Calculated properties

According to r2SCAN, Ni5Pt7 (space group P-1) has a mean atoms-in-molecules (AIM) charge on Ni of 0.43 e and a mean atoms-in-molecules (AIM) charge on Pt of -0.30 e.